DFT results

* the gas-phase ion-pair formation e⁻ + ZrMeCl3 → ZrMeCl2⁺ + Cl⁻ + e⁻: r2SCAN-D4//ωB97X-D3(BJ) (remark: not checked against measurements) thermochemical threshold energy at 0 K 8.80 eV